Calculated properties

Ag$_2$SnSe$_3$ (Fdd2), neutral point defect Vac$_\text{Ag}$ (site 3 of 3), 24-atom supercell, elemental reference states by vdW-DF3-opt2 (remark: doubtful: it includes the strain energy of another functional's geometry) -> formation enthalpy 0.34 eV
Pt3Pd3Zn (P63/m), neutral Pt-on-Zn antisite, 28-atom cell, from the pure elements by HSE (remark: doubtful: it includes the strain energy of another functional's geometry) -> formation enthalpy 1.56 eV
Pd$_2$Au$_5$Ag (Pbam), neutral point defect Vac$_\text{Au}$ (site 2 of 3), 32-atom supercell, elemental reference states by HSE (remark: doubtful: it includes the strain energy of another functional's geometry) -> formation enthalpy 1.16 eV
NbMo$_3$SSe$_7$ (P3m1), neutral point defect Cu$_\text{i}$, 36-atom supercell, elemental reference states by N12 (remark: doubtful: it includes the strain energy of another functional's geometry) -> formation enthalpy 0.35 eV
GaAl3N4 (I-42m), neutral Al vacancy (site 1 of 2), 40-atom cell, from the pure elements by HSE (remark: doubtful: it includes the strain energy of another functional's geometry) -> formation enthalpy 9.75 eV
Cd2Zn6S5Se3 (P3m1), neutral Zn interstitial, 48-atom cell, from the pure elements by HSE (remark: doubtful: it includes the strain energy of another functional's geometry) -> formation enthalpy 3.36 eV
Ti$_3$Zn$_2$N (P4$_1$32), neutral point defect H$_\text{i}$, 24-atom supercell, elemental reference states by DFT-LDA (remark: doubtful: it includes the strain energy of another functional's geometry) -> formation enthalpy -0.64 eV
ordered Ge$_{0.25}$Si$_{0.75}$ (P3m1), neutral point defect Vac$_\text{Si}$ (site 4 of 6), Ge-rich environment, 32 atoms per supercell by PET-OMAD-S (machine-learned potential) -> formation enthalpy 3.39 eV
Ca$_2$Zn$_3$Ga$_4$Al (P-4m2), neutral point defect Vac$_\text{Zn}$ (5-fold site), 40-atom supercell, elemental reference states by r²SCAN (remark: doubtful) -> formation enthalpy 1.06 eV
Ti$_2$TaSn (P4/mmm), neutral point defect Ta$_\text{Ti}$, 32-atom supercell, elemental reference states by DFT-LDA (remark: doubtful: it includes the strain energy of another functional's geometry) -> formation enthalpy 0.33 eV
Ta$_8$Pt (I4/mmm), neutral point defect Vac$_\text{Ta}$ (14-fold site), Ta-rich environment, 27 atoms per supercell by MACE-MPA-0 (machine-learned potential) -> formation enthalpy 2.98 eV
MoVS$_2$Se$_2$ (P-6m2), neutral point defect Va$_\text{V}$, 24-atom supercell, elemental reference states by rev-vdW-DF2 (remark: doubtful: the cell, or its vacuum, may be too small for this result) -> formation enthalpy 4.69 eV
NbW$_6$Mo$_5$ (Immm), neutral point defect Vac$_\text{W}$ (next to 6 Mo and 2 Nb), 24-atom supercell, elemental reference states by HSE (remark: doubtful: it includes the strain energy of another functional's geometry) -> formation enthalpy 3.91 eV
Rb$_2$AuCl (R-3m), neutral point defect Vac$_\text{Cl}$, 28-atom supercell, elemental reference states by HSE (remark: doubtful: it includes the strain energy of another functional's geometry) -> formation enthalpy 4.36 eV
rhombohedral sodium azide, neutral point defect O$_\text{i}$, N-rich environment, 32 atoms per supercell by r2SCAN+D3(BJ)-ATM (remark: doubtful: it includes the strain energy of another functional's geometry) -> formation enthalpy 0.10 eV
SnSi$_2$Ge$_3$ (P-4m2), neutral point defect Vac$_\text{Si}$ (site 2 of 2), 24-atom supercell, elemental reference states by r²SCAN -> formation enthalpy 1.89 eV